Simulation summary

At the HSE06 on r²SCAN geometries level, an In atom (neighbours O at 2.06, 2.07, 2.11 and 2.30 Å; H at 1.79 Å; nearest metal Ga at 3.04 Å; 1.79 Å from the defect) at an O vacancy holding two H (charge +2; as one H on metal and a hydroxyl; the missing O was bonded to 2 In and 2 Zn; nearest metals In at 2.0 Å, In at 2.2 Å, Zn at 2.2 Å, Zn at 2.3 Å and Ga at 3.4 Å) in InGaZnO4 in a low-density amorphous state at 5.24 g/cm³ (remark: such values missed their lab check, which had only other elements; a learned potential made the glass) shows a quadrupole coupling constant C_Q of ¹¹⁵In of -154 MHz and an asymmetry η_Q of the quadrupole coupling tensor of 0.50.
At the HSE06 on r²SCAN geometries level, a Zn atom (bonded to 4 O at 1.89 to 2.07 Å) in amorphous phase of In-Ga-Zn-O with 1:3:2 cation stoichiometry (defect-free, melt-quenched sample 2) (remark: such values missed their lab check; a learned potential made the glass) shows a zinc-67 quadrupolar coupling C_Q of 22.5 MHz.
According to DFT-PBEsol, (Mg, Hf) co-doped layered hexagonal AlN with 12.5% Mg and 12.5% Hf on the cation sites, layers held flat (relaxed lattice parameters and positions (zero stress), one Al36Mg6Hf6N48 SQS, no configurational averaging) (remark: not checked against measurements) has a total energy difference with respect to the wurtzite phase of 81.0 meV per formula unit.
According to ωB97X-D3(BJ), the gas-phase reaction HCl + Si(O)(OSiH3)2 → SiCl(OH)(OSiH3)2 (second reactant: a molecular model of a silanone, which is an Si=O; surface modeled: silica) has a bond length r(H–Cl) (reactant 1, reacting bond) of 1.28 Å and a MBO of the reacting H–Cl bond in reactant 1 of 0.99.